Task: estimate the RPBE//r²SCAN+rVV10 result for the reaction AlEt3 → AlEt2* + Et* (AlEt3 = triethylaluminium) on bare Cu(111) slab (lateral cell area: 0.88 nm²) (remark: r2SCAN+rVV10 missed its lab check on barriers; crowded by its periodic images).
Answer: energy barrier with respect to the adsorbed state 0.16 eV and ETS relative to the separated reactants 0.83 eV

Q: What does ωB97M-V//ωB97X-D3(BJ) give for the gas-phase dissociation MoCp(OMe)⁻ → MoCp⁻ + OCH3 (remark: not checked against measurements)?
A: The fragmentation energy at 0 K is 4.30 eV.

Task: estimate the RPBE + defect scattering theory result for interstitial Ca in Al4Ca [I4/mmm] (remark: not checked against measurements; less reliable, as a host atom has left its site).
Answer: average residual resistivity per at.% over crystal directions, dilute limit 24.4 μΩ cm per at.%

Task: estimate the r²SCAN+rVV10 result for the band of the N-C stretch of CH3 bonded to N (mixed with the C-C stretch of CH3 bonded to C; rock of CH3 bonded to C; 4 modes per cell) at the reacting site after the step Hf(NEtMe)4 → Hf(NEtMe)3* + NEtMe* on bare α-quartz SiO2(0001), closed by siloxane bridges (lateral cell size 1.4 nm²) (remark: such values missed their lab check in r2SCAN+rVV10; the product may have lower forms).
Answer: harmonic vibrational frequency of the band's lowest mode 992 cm^-1 and ν̃_harm of the band's highest-wavenumber component 1014 cm^-1

Q: What does transition-state theory on HSE06-D3(BJ)//r²SCAN+rVV10 give for the reaction SiH2Cl2(g) → SiHCl2* + H* (dissociative adsorption) at the two atoms of one dimer (bare Si and bare Si) on clean Si(001)-2×1, strained by −3.0% in its plane (2.22 nm² cell) (remark: r2SCAN+rVV10 missed its lab check on barriers)?
A: The log10 of the rate in s⁻¹ per unoccupied site for gas-phase reactant at 1 Torr crossing the barrier at 400 °C is 3.3, the log10 of the rate in s⁻¹ per unoccupied site for gas-phase reactant at 1 Torr crossing the barrier at 600 °C is 2.9, the log10 of the rate in s⁻¹ per unoccupied site for gas-phase reactant at 1 Torr crossing the barrier at 800 °C is 2.7, the log10 of the rate in s⁻¹ per unoccupied site for gas-phase reactant at 1 Torr crossing the barrier at 1000 °C is 2.5, the log10 of the rate constant in s⁻¹ from the adsorbed state at 400 °C is 9.6 and the log10 of the rate constant in s⁻¹ from the adsorbed state at 600 °C is 10.1.

Q: What does LAK on r²SCAN geometries give for an O atom (bonded to 2 In and 2 Ga at 1.92 to 2.33 Å) in amorphous indium gallium zinc oxide with an atomic ratio of In:Ga:Zn = 4:2:3 (defect-free, melt-quenched sample 4) (remark: such values missed their lab check; a learned potential made the glass)?
A: The oxygen-17 quadrupolar coupling C_Q is 1.82 MHz.

Q: What does LAK on r²SCAN geometries give for an O atom (bonded to 3 In and 1 Ga at 1.92 to 2.27 Å) in low-density a-InGaZnO4 (ρ = 5.53 g/cm³) (defect-free, melt-quenched sample 3) (remark: such values missed their lab check; a learned potential made the glass)?
A: The oxygen-17 quadrupolar coupling C_Q is 1.41 MHz.

Task: estimate the r²SCAN with HSE06 band edges + a polaron self-interaction correction result for Be on In's site in InAl7N8 [Cm] (an ordered alloy) (remark: the host's gap may be too narrow; this method missed its lab check).
Answer: acceptor ionization energy (-1/0) 1.32 eV and (-1/0) CTL below the CBM 3.21 eV

Task: estimate the rev-vdW-DF2 result for Si-terminated tetragonal MoSi2(112) with adsorbed cyclo[CH2CH2CH2CH2CHCH].
Answer: adsorption-induced change in zero-point energy 0.04 eV, q_Bader(ads) -1.14 e, change in work function due to adsorption of one adsorbate per 1.24 nm² -0.37 eV and top harmonic vibrational frequency of the adsorbed species 2965 cm^-1

Q: What does ωB97M-V/SMD//B3LYP-D4 give for the aqueous cleavage of the Si-Si bond of SiH-Si across the dimer of a nine-atom cage cut from Si(100) and capped with H (a cluster model of silicon) by F⁻ (3 additional explicit water molecules, 1 M etchant, associative mechanism) (remark: this method missed its lab check)?
A: The electronic energy of the product complex relative to the isolated reactants is -84.4 kJ/mol.

Q: What does r²SCAN+rVV10 give for tetragonal (P42/nmc) HfO2 with Y on 12.5% of the cation sites and compensating vacancies on 3.12% of the O sites (clamped to the polar phase's (111) plane at +2% biaxial strain, in its own lowest orientation, one quasi-random Hf28Y4O62 cell) (remark: the tetragonal cell is distorted, and is tetragonal only on average)?
A: The density is 9.657 g/cm³ and the effective phonon frequency of the polar modes is 222 cm^-1.

Task: estimate the ωB97X-D3(BJ) result for gaseous Ta(OEt) (name: ethoxotantalum).
Answer: q_Hirshfeld(Ta) 0.07 e, net Hirshfeld charge on the ethoxide ligand -0.07 e, Hirshfeld Nα − Nβ for the Ta atom 2.00 and spin population on the ethoxido ligand from Hirshfeld analysis 0.00

Q: What does RPBE on rescaled rev-vdW-DF2 geometries give for atomic fluorine on Pd(100) (1.6 fluorine atoms per square nanometre, energetically most favourable site) (remark: the same calculation in rev-vdW-DF2 missed its lab check on pure metals)?
A: The adsorption energy (F taken from gaseous HF minus ½ H2, negative if exothermic) is 0.47 eV.

Task: estimate the LAK on r²SCAN geometries result for an O atom (bonded to 1 Ga and 2 Zn; 3.02 Å from the defect) at an O vacancy holding one H (charge +1; as H on metal; the missing O was bonded to 2 Ga and 2 Zn; nearest metals Ga at 1.9 Å, Zn at 2.1 Å, Zn at 2.5 Å, Ga at 3.0 Å and Zn at 3.1 Å) in amorphous indium gallium zinc oxide with an atomic ratio of In:Ga:Zn = 1:3:6 (remark: such values missed their lab check; a learned potential made the glass).
Answer: oxygen-17 quadrupolar coupling C_Q 5.21 MHz

Q: What does r²SCAN+rVV10 give for the reaction SiMe2(tBu)(NMe2) → C8H20NSi* + H* (by C-H scission, on the surface's metal atoms; SiMe2(tBu)(NMe2) = (tert-butyl)(dimethylamino)dimethylsilane) on pristine (100) surface of TiN (lateral cell area: 1.16 nm²)?
A: The Bader charge on the reacting Ti atom in the transition state is 1.83 e, the Bader charge on the reacting C atom in the transition state is 0.07 e and the Bader charge on the reacting H atom in the transition state is -0.23 e.

Q: What does rev-vdW-DF2 give for the surface reaction AlHI2_ads → AlHI_ads + I_ads on CoAl(110), Al/Co termination (remark: this method missed its lab check; the barrier may be too low, as DFT didn't follow the whole path)?
A: The Ea,app (from the gas-phase reactant) is -3.27 eV.

Q: What does PBE0-D3(BJ) on r²SCAN+rVV10 geometries give for the reaction Si-O + HF → Si-F + H-O of one molecule with one Si-O bond in glassy Hf2Si2O5N2 (at one 1.64 Å bond picked for a low transition state and for a low product, with the attacked Si bonded to 3 O and 1 N, and the leaving O to 1 Si and 2 Hf at angles of 90° and 138° to the bond) (remark: a learned potential made the glass)?
A: The theoretical band gap at Γ of the host cell before the molecule is added is 4.96 eV and the theoretical HOMO–LUMO gap of the reactant-complex cell at Γ is 4.98 eV.

Task: estimate the r²SCAN result for an In atom (bonded to 6 O; 3.66 Å from the defect) at an O vacancy (charge +2; the missing O was bonded to 2 In and 1 Zn; nearest metals In at 2.3 Å, In at 2.6 Å, Zn at 2.8 Å, Ga at 2.9 Å and Ga at 3.4 Å) in amorphous In-Ga-Zn oxide (In:Ga:Zn = 3:2:1) (remark: such values missed their lab check, which had only other elements; a learned potential made the glass).
Answer: ¹¹⁵In quadrupole coupling C_Q (eQV_zz/h) -149 MHz and electric field gradient asymmetry parameter 0.45

Q: What does rev-vdW-DF2 give for substrate-free 1L 2H-WS2 with one Y adatom (remark: the same atoms are lower as another defect; not checked against measurements)?
A: The binding energy of the free neutral atom to the sheet (positive if bound) is 1.97 eV.

Task: estimate the scalar-relativistic r²SCAN result for a two-atom system of uncharged Cd and W in free space (lowest-lying state found, measured from the free-atom dissociation limit) (remark: not checked against measurements; lacks spin-orbit coupling, which matters here).
Answer: interaction potential at an internuclear distance of 1.8 Å 10.12 eV, interaction potential at an internuclear distance of 2 Å 4.160 eV, interaction potential at an internuclear distance of 2.2 Å 1.338 eV, interaction potential at an internuclear distance of 2.4 Å 0.060 eV and interaction potential at an internuclear distance of 2.6 Å -0.450 eV

Task: estimate the r²SCAN+rVV10 result for polar orthorhombic (Pca21) Hf0.5Zr0.5O2 with La on 6.25% of the cation sites and compensating vacancies on 1.56% of the O sites ((111) film at -2% biaxial strain, one quasi-random Hf15Zr15La2O63 cell) (remark: not checked against measurements).
Answer: direction-averaged clamped-strain static permittivity 24.6, out-of-plane static relative permittivity of the film, strain-clamped 28.0, ⟨ε∞⟩ 4.87, static relative permittivity εr along the long axis a at constant strain 23.9, εb at fixed strain (static) 23.8 and polar-axis (c) static dielectric constant, strain-clamped 26.0

Q: What does RPBE//rev-vdW-DF2 give for H2_ad → 2 H_ad on Mo(110) with a preadsorbed H layer of 10.7 atoms nm⁻² (simulation cell of 1.12 nm² in the surface plane) (remark: it may split as it lands)?
A: The activation barrier relative to the adsorbed reactant is 0.00 eV.

Task: estimate the B2GP-PLYP-D3(BJ)//ωB97X-D3(BJ) result for the gas-phase dissociative ionization e⁻ + GaMe(NiPr2) → GaMe⁺ + NiPr2 + 2 e⁻ (remark: not checked against measurements).
Answer: thermochemical threshold at 0 K 9.36 eV

Q: What does HSE06 on r²SCAN+rVV10 geometries give for non-polar orthorhombic (Pbcn) HfO2 with Se on 6.25% of the anion sites (no external stress, supercell composition Hf32O60Se4) (remark: not checked against measurements)?
A: The theoretical energy band gap (counting any defect levels) is 4.13 eV.